r2SCAN shifted to the HSE06 gap predicts that Cs3NaRe6(CN)6Se8 (Pmn2_1) has an absorption threshold for vertical transitions at α = 1 μm⁻¹ of 2.95 eV, a calculated onset–gap separation (E_onset − E_gap) of 0.15 eV, an absorption threshold for vertical transitions at α = 10 μm⁻¹ of 3.46 eV, an α at 589 nm (direct transitions only) of 0.00 per μm and a η_max of an ideal 0.5 μm thick solar cell (direct transitions only) of 3.5 %.
r2SCAN+U+rVV10 shifted to the HSE06 gap gives Cs3V2Cl9 (P63/mmc) an absorption threshold for vertical transitions at α = 1 μm⁻¹ of 2.90 eV, a calculated onset–gap separation (E_onset − E_gap) of 0.13 eV, an absorption threshold for vertical transitions at α = 10 μm⁻¹ of 4.26 eV, an α at 589 nm (direct transitions only) of 0.00 per μm and a η_max of an ideal 0.5 μm thick solar cell (direct transitions only) of 2.5 %.
r2SCAN+rVV10 shifted to the HSE06 gap predicts that C13H21ClO4 (P-1) has an absorption threshold for vertical transitions at α = 1 μm⁻¹ of 5.65 eV, a calculated onset–gap separation (E_onset − E_gap) of 0.13 eV, an absorption threshold for vertical transitions at α = 10 μm⁻¹ of 6.37 eV, an α at 589 nm (direct transitions only) of 0.00 per μm and a η_max of an ideal 0.5 μm thick solar cell (direct transitions only) of 0.0 %.
r2SCAN+U shifted to the HSE06 gap predicts that MgSc2V2O8 (C2) has an absorption threshold for vertical transitions at α = 1 μm⁻¹ of 2.94 eV, a calculated onset–gap separation (E_onset − E_gap) of 0.17 eV, an absorption threshold for vertical transitions at α = 10 μm⁻¹ of 5.01 eV, an α at 589 nm (direct transitions only) of 0.00 per μm and a η_max of an ideal 0.5 μm thick solar cell (direct transitions only) of 4.7 %.
r2SCAN shifted to the HSE06 gap gives LiTlTiF6 (P312) an absorption threshold for vertical transitions at α = 1 μm⁻¹ of 5.00 eV, a calculated onset–gap separation (E_onset − E_gap) of 0.10 eV, an absorption threshold for vertical transitions at α = 10 μm⁻¹ of 5.11 eV, an α at 589 nm (direct transitions only) of 0.00 per μm and a η_max of an ideal 0.5 μm thick solar cell (direct transitions only) of 0.0 %.
r2SCAN+U shifted to the HSE06 gap predicts that Mg14MnVO16 (Pmmm) has an absorption threshold for vertical transitions at α = 1 μm⁻¹ of 4.17 eV, a calculated onset–gap separation (E_onset − E_gap) of 1.19 eV, an absorption threshold for vertical transitions at α = 10 μm⁻¹ of 4.21 eV, an α at 589 nm (direct transitions only) of 0.00 per μm and a η_max of an ideal 0.5 μm thick solar cell (direct transitions only) of 0.1 %.
r2SCAN shifted to the HSE06 gap gives LaGa3(BO3)4 (R32) an absorption threshold for vertical transitions at α = 1 μm⁻¹ of 6.96 eV, a calculated onset–gap separation (E_onset − E_gap) of 0.36 eV, an absorption threshold for vertical transitions at α = 10 μm⁻¹ of 7.47 eV, an α at 589 nm (direct transitions only) of 0.00 per μm and a η_max of an ideal 0.5 μm thick solar cell (direct transitions only) of 0.0 %.
r2SCAN+rVV10 shifted to the HSE06 gap predicts that C6H14O2S2 (P-1) has an absorption threshold for vertical transitions at α = 1 μm⁻¹ of 5.84 eV, a calculated onset–gap separation (E_onset − E_gap) of 0.21 eV, an absorption threshold for vertical transitions at α = 10 μm⁻¹ of 6.37 eV, an α at 589 nm (direct transitions only) of 0.00 per μm and a η_max of an ideal 0.5 μm thick solar cell (direct transitions only) of 0.0 %.
r2SCAN shifted to the HSE06 gap predicts that Ho5O4(TeO3)2Cl3 (C2/m) (remark: 4f levels left out) has an absorption threshold for vertical transitions at α = 1 μm⁻¹ of 4.91 eV, a calculated onset–gap separation (E_onset − E_gap) of 0.00 eV, an absorption threshold for vertical transitions at α = 10 μm⁻¹ of 5.39 eV, an α at 589 nm (direct transitions only) of 0.00 per μm and a η_max of an ideal 0.5 μm thick solar cell (direct transitions only) of 0.0 %.
r2SCAN+rVV10 shifted to the HSE06 gap predicts that RbBeGaBr4 (P21/m) has an absorption threshold for vertical transitions at α = 1 μm⁻¹ of 4.09 eV, a calculated onset–gap separation (E_onset − E_gap) of 0.10 eV, an absorption threshold for vertical transitions at α = 10 μm⁻¹ of 4.78 eV, an α at 589 nm (direct transitions only) of 0.00 per μm and a η_max of an ideal 0.5 μm thick solar cell (direct transitions only) of 0.0 %.
r2SCAN+rVV10 shifted to the HSE06 gap predicts that C11H10N2O (Cc) has an absorption threshold for vertical transitions at α = 1 μm⁻¹ of 4.68 eV, a calculated onset–gap separation (E_onset − E_gap) of 0.10 eV, an absorption threshold for vertical transitions at α = 10 μm⁻¹ of 4.68 eV, an α at 589 nm (direct transitions only) of 0.00 per μm and a η_max of an ideal 0.5 μm thick solar cell (direct transitions only) of 0.0 %.
r2SCAN shifted to the HSE06 gap gives Rb3NaPu2O9 (P-3m1) an absorption threshold for vertical transitions at α = 1 μm⁻¹ of 2.84 eV, a calculated onset–gap separation (E_onset − E_gap) of 0.04 eV, an absorption threshold for vertical transitions at α = 10 μm⁻¹ of 3.13 eV, an α at 589 nm (direct transitions only) of 0.00 per μm and a η_max of an ideal 0.5 μm thick solar cell (direct transitions only) of 6.4 %.